Relaxed structures from a DFT study of P on C's site at the C core of the Frank partial of vacancy type in SiC (P63mc)

They can include metastable forms and reference structures, such as a clean host or a free molecule. Learned potentials proposed many of the starting structures, and made any amorphous part.

The defect in the dipole's cell (C359PSi360, charge -1), relaxed in r2SCAN:
720
Lattice="15.9459 -19.0004 0.0069 16.0182 19.0004 0.1043 0 0 12.3107" pbc="T T T"
Si 21.262 -10.89 0.045
C 15.932 -9.075 0.033
Si 19.469 -8.439 0.049
C 14.191 -6.485 0.046
C 10.696 -3.691 0.036
C 21.248 -8.999 0.052
C 19.476 -6.55 0.068
Si 15.977 -5.93 0.063
Si 21.23 -5.869 0.072
C 16.03 -4.059 0.093
C 21.25 -4.002 0.089
Si 17.794 -3.439 0.1
Si 12.541 -3.325 0.08
C 17.883 -1.566 0.137
C 12.704 -1.5 0.133
Si 16.144 -0.935 0.14
Si 21.364 -0.915 0.143
Si 10.999 -0.84 0.14
Si 9.328 1.192 0.091
C 9.035 2.983 0.077
C 14.309 3.415 0.136
C 19.502 3.42 0.144
Si 10.771 3.792 0.119
Si 21.256 3.99 0.141
Si 16.046 4.058 0.134
C 10.71 5.637 0.095
Si 7.121 5.747 0.059
C 21.281 5.85 0.106
C 16.02 5.931 0.112
Si 12.473 6.39 0.102
Si 17.778 6.569 0.109
C 7.127 7.658 0.06
C 12.473 8.263 0.087
C 17.769 8.458 0.09
Si 10.661 8.686 0.078
Si 15.992 9.076 0.088
C 10.659 10.565 0.063
C 11.12 0.945 0.203
C 16.146 0.931 0.171
Si 19.55 1.55 0.208
Si 14.413 1.554 0.173
C 21.284 0.914 0.295
Si 6.084 0.117 1.335
C 25.257 0.46 1.349
C 4.298 -0.401 1.45
C 16.776 -16.763 1.491
C 18.62 -14.211 1.534
C 13.233 -14.039 1.512
Si 15.034 -13.493 1.525
C 15.04 -11.572 1.55
C 9.731 -11.097 1.525
Si 13.285 -10.821 1.542
C 7.939 -8.389 1.514
Si 11.508 -8.14 1.542
C 6.14 -5.697 1.499
Si 7.945 -5.239 1.499
C 7.971 -3.348 1.479
C 2.567 -2.936 1.476
Si 4.381 -2.353 1.458
Si 24.23 -1.105 1.538
Si 0.754 0.309 1.456
Si 27.18 0.529 1.488
C 6.328 2.255 1.517
Si 2.67 2.858 1.487
Si 20.411 -13.532 1.553
C 20.401 -11.594 1.576
Si 18.607 -11.004 1.567
C 18.594 -9.101 1.582
C 13.261 -8.927 1.557
C 23.92 -8.747 1.599
Si 16.826 -8.46 1.577
Si 22.113 -8.309 1.595
C 16.84 -6.569 1.599
C 22.112 -6.44 1.608
C 11.51 -6.255 1.554
Si 18.606 -5.94 1.609
Si 13.331 -5.826 1.585
Si 23.859 -5.714 1.599
C 18.646 -4.067 1.633
C 13.39 -3.975 1.62
C 23.838 -3.894 1.596
Si 15.178 -3.416 1.633
Si 20.396 -3.407 1.636
Si 9.81 -3.063 1.588
Si 25.491 -2.981 1.593
C 29.089 -2.94 1.576
C 30.86 -0.314 1.561
C 27.364 2.52 1.572
Si 29.188 3.023 1.589
Si 8.046 3.292 1.618
Si 23.883 3.801 1.579
C 8.03 5.218 1.611
C 23.937 5.647 1.593
C 13.382 5.848 1.646
Si 25.758 6.005 1.609
Si 9.779 6.103 1.63
Si 15.134 6.538 1.647
Si 20.421 6.507 1.643
C 9.795 7.987 1.618
Si 7.979 8.374 1.601
C 15.125 8.422 1.63
C 20.418 8.386 1.627
Si 23.994 8.725 1.617
Si 13.331 8.945 1.625
Si 18.653 9.069 1.628
C 13.314 10.841 1.608
C 18.628 10.959 1.616
Si 11.505 11.298 1.601
Si 22.189 11.405 1.615
Si 16.845 11.623 1.61
C 11.485 13.211 1.591
C 16.811 13.538 1.595
Si 13.203 14.084 1.586
Si 18.604 14.149 1.592
Si 14.949 16.747 1.57
C 15.279 -1.551 1.673
C 20.497 -1.546 1.675
C 10.026 -1.25 1.698
Si 13.549 -0.91 1.685
Si 18.74 -0.939 1.679
C 13.581 0.933 1.718
C 18.71 0.926 1.735
Si 11.841 1.525 1.748
Si 16.976 1.562 1.708
C 11.692 3.34 1.676
C 16.909 3.439 1.676
C 22.099 3.359 1.684
Si 13.425 3.997 1.671
Si 18.652 4.055 1.678
C 18.648 5.929 1.652
P 8.582 -0.109 1.825
Si 22.176 1.514 1.872
C 7.016 -0.631 2.773
Si 24.48 1.276 2.834
C 14.035 -16.695 3.021
Si 15.873 -16.106 3.034
C 8.823 -5.96 3.045
Si 5.275 -4.979 3.031
C 5.279 -3.061 3.011
Si 7.095 -2.569 2.967
C 1.651 -0.339 3.009
Si 3.476 0.283 2.993
C 3.567 2.223 3.036
Si 5.395 2.895 3.047
C 15.913 -14.177 3.062
Si 17.716 -13.566 3.075
Si 12.385 -13.298 3.054
C 17.716 -11.642 3.1
C 12.384 -11.383 3.077
Si 15.942 -10.973 3.093
Si 21.261 -10.891 3.123
Si 10.638 -10.566 3.067
C 15.931 -9.075 3.11
C 21.248 -9 3.13
C 10.598 -8.675 3.077
Si 14.174 -8.365 3.102
Si 19.469 -8.44 3.127
Si 24.793 -8.042 3.139
Si 8.84 -7.853 3.055
C 19.476 -6.55 3.145
C 14.19 -6.485 3.122
C 24.792 -6.172 3.138
Si 15.977 -5.93 3.139
Si 21.23 -5.87 3.149
Si 10.65 -5.577 3.101
Si 26.512 -5.272 3.136
C 10.7 -3.716 3.141
Si 22.988 -3.319 3.134
C 26.482 -3.343 3.131
Si 28.145 -2.337 3.109
C 23.158 -1.423 3.108
C 28.045 -0.273 3.053
Si 29.944 0.35 3.094
C 24.701 3.094 3.097
Si 26.546 3.325 3.12
C 5.381 4.867 3.091
C 26.603 5.248 3.144
Si 7.115 5.744 3.137
Si 23.079 6.331 3.144
C 7.125 7.655 3.137
C 10.658 10.563 3.141
Si 14.167 11.55 3.145
C 14.13 13.488 3.13
C 19.495 13.48 3.137
Si 15.908 14.179 3.13
C 15.87 16.105 3.117
Si 17.688 16.736 3.116
C 16.029 -4.059 3.167
C 21.25 -4.003 3.166
Si 17.794 -3.439 3.176
Si 12.54 -3.333 3.164
C 17.88 -1.566 3.211
C 12.684 -1.505 3.227
Si 16.141 -0.934 3.212
Si 21.365 -0.915 3.22
C 16.142 0.931 3.242
Si 14.407 1.554 3.244
C 9.005 2.907 3.196
C 14.31 3.414 3.211
C 19.504 3.42 3.221
Si 10.746 3.767 3.205
Si 21.257 3.99 3.218
Si 16.046 4.058 3.21
C 10.697 5.62 3.177
C 21.282 5.85 3.184
C 16.019 5.93 3.189
Si 12.465 6.382 3.181
Si 17.778 6.569 3.188
C 23.077 8.203 3.154
C 12.469 8.258 3.165
C 17.769 8.458 3.172
Si 10.658 8.683 3.156
Si 21.32 8.952 3.164
Si 15.992 9.076 3.167
C 21.294 10.837 3.157
C 15.966 10.975 3.153
Si 19.522 11.572 3.152
Si 10.968 -0.861 3.261
C 11.046 0.926 3.308
Si 19.555 1.55 3.283
C 21.288 0.914 3.371
Si 9.23 1.087 3.528
Si 6.284 0.202 4.378
C 25.255 0.461 4.427
C 7.977 -3.327 4.527
Si 4.421 -2.324 4.54
C 4.436 -0.371 4.495
Si 0.758 0.315 4.548
C 16.773 -16.759 4.576
C 18.616 -14.207 4.616
C 13.233 -14.038 4.59
Si 15.034 -13.493 4.604
Si 20.406 -13.526 4.637
C 15.041 -11.572 4.628
C 9.732 -11.096 4.604
Si 18.606 -11.003 4.646
Si 13.286 -10.822 4.62
C 13.263 -8.929 4.635
C 7.939 -8.39 4.594
Si 11.51 -8.145 4.623
C 11.516 -6.265 4.638
C 6.15 -5.686 4.575
Si 7.955 -5.231 4.567
C 2.595 -2.915 4.553
Si 24.229 -1.105 4.616
C 30.865 -0.311 4.643
Si 27.179 0.529 4.567
C 6.343 2.278 4.579
Si 2.66 2.867 4.58
C 20.399 -11.592 4.656
C 18.594 -9.1 4.66
C 23.919 -8.746 4.676
Si 16.826 -8.46 4.655
Si 22.112 -8.309 4.673
C 16.839 -6.569 4.675
C 22.111 -6.44 4.685
Si 18.605 -5.94 4.686
Si 13.334 -5.829 4.663
Si 23.858 -5.714 4.677
C 18.646 -4.067 4.709
C 13.396 -3.98 4.698
C 23.838 -3.893 4.674
Si 15.182 -3.418 4.71
Si 20.396 -3.407 4.712
Si 9.801 -3.011 4.677
Si 25.491 -2.981 4.671
C 29.092 -2.938 4.655
C 15.287 -1.553 4.747
C 27.364 2.52 4.65
Si 29.188 3.024 4.668
Si 8.033 3.322 4.707
C 11.697 3.331 4.744
C 16.913 3.439 4.75
Si 23.883 3.802 4.657
Si 13.427 3.996 4.744
C 8.026 5.231 4.692
C 23.937 5.648 4.672
C 13.381 5.846 4.722
C 18.65 5.93 4.73
Si 25.758 6.006 4.687
Si 9.777 6.105 4.708
Si 15.134 6.538 4.724
Si 20.422 6.508 4.721
C 9.795 7.987 4.696
Si 7.978 8.376 4.677
C 15.124 8.422 4.709
C 20.418 8.388 4.707
Si 23.994 8.724 4.696
Si 13.33 8.943 4.702
Si 18.655 9.074 4.707
C 13.314 10.841 4.686
C 18.633 10.968 4.696
Si 11.505 11.298 4.678
Si 22.193 11.41 4.694
Si 16.849 11.629 4.688
C 11.486 13.211 4.669
C 16.822 13.548 4.673
Si 13.205 14.085 4.665
Si 18.619 14.164 4.673
Si 14.952 16.75 4.653
C 20.499 -1.547 4.751
C 9.946 -1.174 4.83
Si 13.56 -0.913 4.76
Si 18.742 -0.939 4.753
C 13.589 0.931 4.786
C 18.716 0.926 4.807
Si 11.85 1.516 4.821
Si 16.983 1.563 4.777
C 22.099 3.359 4.762
Si 18.655 4.055 4.754
Si 22.176 1.514 4.951
C 8.759 -0.073 5.128
C 7.278 -0.555 5.734
Si 24.478 1.277 5.912
Si 7.169 -2.506 6.022
C 14.036 -16.693 6.101
Si 15.874 -16.104 6.118
C 15.913 -14.176 6.142
Si 12.384 -13.297 6.132
Si 10.637 -10.565 6.146
Si 8.842 -7.845 6.132
C 8.827 -5.948 6.118
Si 5.302 -4.947 6.109
C 5.332 -3.008 6.083
C 1.698 -0.33 6.076
C 28.044 -0.272 6.13
Si 3.553 0.292 6.066
C 3.587 2.229 6.113
Si 5.41 2.898 6.133
Si 17.716 -13.566 6.159
C 17.716 -11.642 6.18
C 12.383 -11.382 6.155
Si 15.942 -10.973 6.172
Si 21.259 -10.888 6.202
C 15.932 -9.075 6.188
C 21.246 -8.998 6.208
C 10.597 -8.674 6.156
Si 14.175 -8.365 6.18
Si 19.468 -8.438 6.205
Si 24.793 -8.041 6.216
C 14.191 -6.486 6.201
C 19.475 -6.549 6.223
C 24.792 -6.171 6.215
Si 15.978 -5.931 6.217
Si 21.23 -5.869 6.227
Si 10.654 -5.565 6.176
Si 26.512 -5.271 6.213
C 16.031 -4.06 6.245
C 21.25 -4.002 6.244
C 10.707 -3.701 6.211
Si 12.548 -3.331 6.24
Si 22.987 -3.319 6.211
C 26.482 -3.342 6.208
Si 28.145 -2.336 6.187
C 23.158 -1.423 6.185
Si 29.944 0.352 6.174
C 24.7 3.094 6.175
Si 26.546 3.326 6.198
C 5.386 4.868 6.169
C 26.603 5.249 6.222
Si 7.113 5.757 6.216
Si 23.079 6.332 6.223
C 7.123 7.663 6.214
C 23.078 8.205 6.234
C 12.468 8.257 6.243
C 17.77 8.461 6.248
Si 10.659 8.685 6.232
Si 21.321 8.957 6.242
Si 15.993 9.079 6.244
C 10.658 10.565 6.218
C 21.298 10.844 6.235
C 15.969 10.98 6.229
Si 14.169 11.553 6.221
Si 19.531 11.586 6.23
C 14.135 13.492 6.207
C 19.516 13.503 6.215
Si 15.916 14.186 6.209
C 15.884 16.113 6.194
Si 17.711 16.747 6.197
Si 17.796 -3.44 6.253
C 17.888 -1.568 6.286
C 12.711 -1.506 6.301
Si 11.004 -0.858 6.33
Si 16.151 -0.935 6.285
Si 21.364 -0.916 6.297
C 16.161 0.93 6.309
Si 14.434 1.556 6.304
C 9.006 2.873 6.256
C 14.32 3.416 6.28
C 19.503 3.42 6.298
Si 10.752 3.756 6.273
Si 21.257 3.99 6.296
Si 16.053 4.06 6.284
C 10.696 5.614 6.25
C 16.023 5.932 6.265
C 21.282 5.85 6.262
Si 12.465 6.381 6.257
Si 17.78 6.572 6.265
C 11.073 0.933 6.379
C 21.286 0.914 6.449
Si 19.553 1.55 6.36
Si 9.245 1.026 6.529
Si 6.377 0.233 7.468
C 25.254 0.461 7.505
Si 7.964 -5.212 7.643
C 8.001 -3.311 7.599
C 2.617 -2.903 7.629
Si 4.454 -2.302 7.622
C 4.506 -0.361 7.566
Si 0.778 0.315 7.62
Si 27.178 0.53 7.644
C 16.784 -16.758 7.652
C 18.622 -14.211 7.696
C 13.233 -14.037 7.668
Si 15.033 -13.491 7.683
Si 20.413 -13.535 7.722
C 15.04 -11.571 7.706
C 20.401 -11.595 7.736
C 9.731 -11.095 7.682
Si 18.607 -11.004 7.724
Si 13.285 -10.82 7.699
C 18.594 -9.101 7.738
C 13.261 -8.927 7.713
Si 16.826 -8.46 7.733
C 7.942 -8.381 7.671
Si 11.508 -8.139 7.701
C 11.512 -6.255 7.717
Si 13.334 -5.827 7.742
C 6.158 -5.67 7.654
Si 25.49 -2.981 7.749
C 29.094 -2.936 7.73
Si 24.228 -1.105 7.693
C 30.872 -0.309 7.712
C 6.377 2.286 7.66
C 27.363 2.521 7.728
Si 2.68 2.859 7.667
Si 29.187 3.025 7.746
Si 23.882 3.802 7.735
C 23.936 5.648 7.749
C 11.486 13.213 7.745
C 16.831 13.554 7.75
Si 13.206 14.087 7.741
Si 14.957 16.753 7.728
C 23.92 -8.743 7.754
Si 22.112 -8.307 7.751
C 16.84 -6.569 7.754
C 22.111 -6.439 7.763
Si 18.606 -5.94 7.764
Si 23.858 -5.713 7.755
C 18.646 -4.066 7.788
C 13.397 -3.979 7.777
C 23.837 -3.893 7.752
Si 15.186 -3.418 7.788
Si 20.396 -3.407 7.79
Si 9.822 -2.994 7.754
C 15.305 -1.556 7.822
C 20.499 -1.547 7.829
Si 13.586 -0.91 7.83
Si 18.743 -0.939 7.832
C 13.642 0.932 7.84
Si 8.057 3.337 7.765
C 11.72 3.345 7.807
C 16.911 3.439 7.828
C 22.098 3.359 7.84
Si 13.442 4.005 7.814
Si 18.654 4.055 7.832
C 8.032 5.241 7.758
C 13.389 5.853 7.798
C 18.65 5.93 7.807
Si 25.757 6.006 7.765
Si 9.783 6.11 7.782
Si 15.139 6.542 7.8
Si 20.422 6.509 7.798
C 9.796 7.991 7.772
Si 7.978 8.38 7.754
C 15.126 8.425 7.784
C 20.419 8.39 7.783
Si 23.994 8.73 7.774
Si 13.332 8.945 7.778
Si 18.656 9.078 7.783
C 13.315 10.842 7.761
C 18.636 10.974 7.77
Si 11.506 11.3 7.755
Si 22.197 11.422 7.772
Si 16.853 11.634 7.765
Si 18.631 14.177 7.752
C 10.003 -1.163 7.892
C 18.714 0.925 7.887
Si 11.923 1.533 7.854
Si 16.982 1.562 7.856
Si 22.174 1.513 8.029
C 8.83 -0.06 8.153
C 7.393 -0.556 8.798
Si 24.478 1.276 8.991
Si 7.181 -2.493 9.099
C 1.695 -0.332 9.137
C 14.037 -16.694 9.176
Si 15.877 -16.105 9.192
C 15.914 -14.176 9.218
Si 17.718 -13.566 9.235
Si 12.384 -13.296 9.21
C 12.382 -11.381 9.233
Si 15.942 -10.973 9.25
Si 10.636 -10.563 9.223
C 10.595 -8.671 9.233
Si 8.841 -7.835 9.211
C 8.823 -5.933 9.201
Si 5.305 -4.932 9.19
C 5.341 -2.994 9.164
C 28.046 -0.272 9.205
Si 3.597 0.269 9.175
Si 29.948 0.351 9.245
C 3.613 2.219 9.198
Si 5.453 2.857 9.233
C 17.716 -11.642 9.257
Si 21.261 -10.886 9.279
C 15.932 -9.075 9.266
C 21.247 -8.996 9.286
Si 14.175 -8.364 9.258
Si 19.468 -8.438 9.283
Si 24.793 -8.041 9.294
C 14.191 -6.485 9.279
C 19.475 -6.549 9.301
C 24.792 -6.17 9.293
Si 15.978 -5.931 9.295
Si 21.23 -5.869 9.305
Si 10.651 -5.549 9.257
Si 26.512 -5.271 9.29
C 16.032 -4.06 9.324
C 21.249 -4.002 9.322
C 10.701 -3.681 9.299
Si 17.796 -3.44 9.332
Si 12.55 -3.325 9.319
Si 22.987 -3.319 9.289
C 26.482 -3.342 9.285
Si 28.146 -2.336 9.263
C 23.157 -1.423 9.264
C 9.054 2.947 9.302
C 24.7 3.094 9.253
Si 26.545 3.325 9.275
Si 10.783 3.785 9.339
C 5.399 4.856 9.252
C 26.603 5.249 9.3
C 10.713 5.633 9.324
Si 7.117 5.761 9.289
C 16.022 5.932 9.343
C 21.282 5.85 9.339
Si 23.079 6.332 9.3
Si 12.475 6.389 9.333
Si 17.78 6.571 9.341
C 7.124 7.667 9.289
C 23.078 8.206 9.31
C 12.473 8.263 9.319
C 17.77 8.46 9.323
Si 10.662 8.688 9.309
Si 21.321 8.959 9.318
Si 15.993 9.079 9.32
C 10.659 10.567 9.294
C 21.299 10.846 9.31
C 15.968 10.978 9.303
Si 14.169 11.553 9.298
Si 19.533 11.588 9.307
C 14.134 13.491 9.282
C 19.519 13.505 9.294
Si 15.915 14.186 9.285
C 15.883 16.111 9.267
Si 17.714 16.748 9.273
C 17.889 -1.567 9.367
C 12.744 -1.506 9.371
Si 16.152 -0.936 9.367
Si 21.363 -0.916 9.376
Si 11.052 -0.836 9.382
C 16.158 0.93 9.394
C 11.206 0.952 9.39
Si 9.428 1.157 9.446
Si 19.55 1.549 9.44
Si 14.43 1.555 9.389
C 14.316 3.416 9.362
C 19.502 3.42 9.377
Si 21.256 3.99 9.374
Si 16.05 4.059 9.364
C 21.283 0.914 9.528
C 25.255 0.46 10.582
C 16.782 -16.761 10.724
C 13.233 -14.038 10.745
C 7.94 -8.383 10.747
C 6.152 -5.676 10.733
Si 7.953 -5.196 10.73
C 7.966 -3.279 10.707
C 2.592 -2.933 10.706
Si 4.426 -2.289 10.705
C 4.391 -0.42 10.673
Si 7.032 0.205 10.677
Si 0.771 0.309 10.683
Si 27.18 0.529 10.721
Si 2.68 2.857 10.73
C 18.622 -14.21 10.769
Si 15.034 -13.492 10.759
Si 20.415 -13.534 10.791
C 15.04 -11.571 10.783
C 20.402 -11.594 10.81
C 9.731 -11.095 10.759
Si 18.608 -11.004 10.801
Si 13.285 -10.821 10.776
C 18.594 -9.1 10.816
C 13.262 -8.927 10.791
C 23.92 -8.745 10.832
Si 16.826 -8.46 10.811
Si 22.113 -8.308 10.829
Si 11.508 -8.14 10.776
C 16.84 -6.569 10.832
C 22.111 -6.439 10.841
C 11.513 -6.258 10.789
Si 18.606 -5.94 10.843
Si 13.333 -5.827 10.819
Si 23.858 -5.714 10.832
C 23.837 -3.893 10.829
Si 25.491 -2.981 10.826
Si 9.782 -2.938 10.824
C 29.091 -2.938 10.807
Si 24.229 -1.105 10.771
C 30.868 -0.312 10.787
C 6.474 2.294 10.758
C 27.363 2.52 10.805
Si 29.187 3.024 10.822
Si 8.083 3.373 10.829
Si 23.882 3.802 10.812
C 8.046 5.264 10.83
C 23.936 5.648 10.826
Si 25.757 6.006 10.842
C 9.8 7.996 10.849
Si 7.98 8.377 10.833
C 13.315 10.842 10.839
C 18.632 10.965 10.843
Si 11.506 11.299 10.833
Si 22.195 11.42 10.848
Si 16.848 11.628 10.841
C 11.485 13.212 10.823
C 16.818 13.541 10.825
Si 13.205 14.085 10.818
Si 18.615 14.164 10.829
Si 14.953 16.749 10.801
C 18.645 -4.066 10.867
C 13.397 -3.978 10.855
Si 15.184 -3.417 10.867
Si 20.395 -3.407 10.869
C 15.302 -1.554 10.906
C 20.497 -1.546 10.909
C 9.978 -1.079 10.909
Si 13.581 -0.909 10.914
Si 18.74 -0.939 10.913
C 8.958 0.22 10.929
C 13.629 0.933 10.939
Si 16.975 1.561 10.941
C 11.709 3.344 10.899
C 16.908 3.438 10.909
C 22.098 3.359 10.918
Si 13.436 4.002 10.899
Si 18.652 4.055 10.911
C 13.388 5.852 10.877
C 18.649 5.929 10.884
Si 9.791 6.119 10.858
Si 15.138 6.54 10.878
Si 20.421 6.508 10.875
C 15.127 8.424 10.861
C 20.418 8.387 10.858
Si 23.994 8.729 10.85
Si 13.333 8.947 10.856
Si 18.654 9.073 10.858
C 18.71 0.926 10.969
Si 11.904 1.53 10.952
Si 22.174 1.513 11.106
Si 24.478 1.276 12.068
C 1.652 -0.342 12.228
Si 3.513 0.256 12.169
C 14.036 -16.695 12.253
Si 15.875 -16.107 12.265
C 15.914 -14.177 12.294
Si 17.717 -13.567 12.308
Si 12.384 -13.297 12.287
C 17.716 -11.642 12.333
C 12.383 -11.382 12.31
Si 15.942 -10.973 12.326
Si 10.637 -10.564 12.3
C 10.595 -8.672 12.309
Si 14.174 -8.364 12.335
Si 8.839 -7.842 12.286
C 8.82 -5.943 12.276
Si 10.647 -5.559 12.318
Si 5.266 -4.978 12.266
C 5.267 -3.087 12.25
Si 7.078 -2.537 12.252
Si 28.145 -2.337 12.34
C 23.157 -1.423 12.342
C 6.916 -0.708 12.275
C 28.046 -0.273 12.283
Si 29.947 0.35 12.322
C 3.595 2.214 12.258
Si 5.439 2.869 12.275
C 24.7 3.094 12.33
C 5.394 4.859 12.32
C 15.87 16.103 12.345
Si 17.692 16.735 12.338
Si 24.793 -8.042 12.372
C 24.792 -6.171 12.37
Si 26.512 -5.272 12.368
Si 22.988 -3.319 12.367
C 26.483 -3.344 12.363
Si 26.546 3.325 12.353
C 26.603 5.248 12.377
Si 23.079 6.331 12.377
C 23.077 8.204 12.386
Si 21.32 8.954 12.394
C 21.294 10.839 12.386
C 15.966 10.974 12.383
Si 14.167 11.55 12.376
Si 19.519 11.57 12.384
C 14.129 13.487 12.361
C 19.488 13.47 12.371
Si 15.908 14.178 12.36
